When Cu4 Ge1 Si3 Y3 (Imm2, orthorhombic) is calculated with SevenNet-0 (machine-learned potential), the atomic volume is 17.1 Å³/atom.
When Ta2AgF12 (tantalum silver fluoride) (P-1, triclinic) is calculated with rVV10, the heat of formation is -2.90 eV atom⁻¹.
When Al substituting for Ga in orthorhombic LaGaO3 (Pnma) (1 in 8) is calculated with HSE06, the substitution energy is -3.09 eV.
When Al3 Au1 Hf1 Ni1 Pt1 Zr2 (Imm2, orthorhombic) is calculated with SevenNet-l3i5 (machine-learned potential), the heat of formation is -0.79 eV atom⁻¹.
When the (010) surface plane of SrCrMn2F8 (strontium chromium manganese fluoride) (Cmmm, orthorhombic) (11.1-Å-thick slab) is calculated with HISS (remark: not the ground state), the electron affinity (EA) is 2.20 eV.
When delafossite PdCoO2 (R-3m, rhombohedral) is calculated with PBEsol+DMFT, the maximum long-time d-shell magnetic moment in the paramagnetic phase is 0.094 μ_B and the max. d-shell μ_inst is 1.030 μ_B.
When the (100) surface plane of Cu8Se (copper selenide) (I4/mmm, tetragonal) (7.8-Å-thick slab) is calculated with r2SCAN, the specific surface energy is 1.04 J/m^2.
We ran HISS on a neutral Sn vacancy defect (Vac_Sn) in Ca2SnS4 (calcium tin sulfide) (Pbam, orthorhombic) (supercell size: 28 atoms) and found that its computed electronic gap between occupied and empty levels is 0.372 eV, its total spin magnetic moment of the cell is 4 μ_B and its maximum site-projected spin moment is 0.713 μ_B.
We ran PBEsol on the (001) surface plane of Mn2VS4 (manganese vanadium sulfide) (C2/m, monoclinic) (10.4-Å-thick slab) and found that its near-Fermi-level density of states (DOS, window half-width ≈ 0.2 eV) is 0.739 states/eV per atom, its spin polarisation near the Fermi level is -9.82 % and its maximum site-projected spin moment is 2.625 μ_B.
When the (10-11) surface plane of ScAl2Si2 (scandium aluminum silicide) (P-3m1, trigonal) (9.3-Å-thick slab) is calculated with PBEsol, the computed bandgap is 0.00 eV.
We ran MS-B86bl on the (100) surface of RhPdAs (P4/nmm) (9.6 Å film) and found that its near-Fermi-level density of states (DOS, window half-width ≈ 0.2 eV) is 0.478 states/eV per atom.
We ran PBEsol on the Zr-Pd-Cu compound ZrPd2Cu (I4/mmm, tetragonal) and found that its c13 is 142.8 GPa, its c33 is 266.5 GPa, its c44 is 82.44 GPa, its VRH Poisson's ratio is 0.331, its aggregate compressional wave velocity VP is 5.187 km/s and its polycrystalline transverse sound velocity is 2.605 km/s.
When a neutral Ti-on-Ta antisite (site 1 of 2) in Ti4Ta3NbC8 (P-1) (32-atom cell) is calculated with r2SCAN, the near-Fermi-level density of states (DOS, window half-width ≈ 0.4 eV) is 0.278 states/eV per atom.
We ran HSE06 on Ta substituting for Nb (site 1 of 2) in Nb3CN2 (R32) (1 in 24) and found that its substitution energy is 0.02 eV.
When an Ir-for-Pt substitution (Ir_Pt) in Y-Pt-Ag compound Y5Pt2Ag (Fmmm, orthorhombic) (1 out of 8) is calculated with PBEsol, the near-Fermi-level density of states (DOS, window half-width ≈ 0.4 eV) is 1.010 states/eV per atom.
When a Fe-for-vanadium substitution (Fe_V) in zircon-type LuVO4 (I41/amd, tetragonal) (1 out of 6) is calculated with BLYP, the total spin magnetic moment of the cell is 3 μ_B and the maximum site-projected spin moment is 2.148 μ_B.
When a Cs-for-Ba substitution (Cs_Ba) in Ba4Sb3 (barium antimonide) (I-43d, cubic) (1 out of 16) is calculated with HSE06 (remark: doubtful: it includes the strain energy of another functional's geometry), the substitution energy is 2.43 eV.
We ran LDA on the (10-10) surface plane of Au-In compound AuIn (P63/mmc, hexagonal) (7.4-Å-thick slab) and found that its workfunction is 4.03 eV.
When an In-for-Al substitution (In_Al) (site 6 of 7) in Al7 As2 P5 (Cm, monoclinic) (1 out of 21) is calculated with LDA (remark: doubtful: it includes the strain energy of another functional's geometry), the substitution energy is 0.85 eV.
We ran HSE06 on a two-dimensional (2D) nanosheet of CdCl2-type CoCl2 (1 layer thick) and found that its IP is 8.15 eV.
When BaSrAu4 (P6/mmm) is calculated with PET-OMat-S (machine-learned potential), the G_VRH is 13.88 GPa, the Young's modulus E in the Hill approximation is 37.80 GPa, the c11 is 83.74 GPa, the c12 is 64.45 GPa, the c13 is 28.96 GPa and the c33 is 44.21 GPa.
When La1 O2 Te1 Y1 (I4mm, tetragonal) is calculated with r2SCAN+rVV10, the electron effective mass m* is 4.54 m_0.
When a Pb-for-As substitution (Pb_As) in As1 Cs2 F6 Rb1 (Fm-3m, cubic) (1 out of 4) is calculated with AM05 (remark: doubtful: the moment doesn't fit the electron count, so bands are partly filled on this k-mesh), the computed max. energy gap near EF is 3.584 eV and the computed electronic gap between occupied and empty levels is 0.000 eV.
We ran HSE06 on the (10-10) surface plane of FrMnBr3 (francium manganese bromide) (P63/mmc, hexagonal) (6.6-Å-thick slab) (remark: not the ground state) and found that its computed bandgap is 4.10 eV.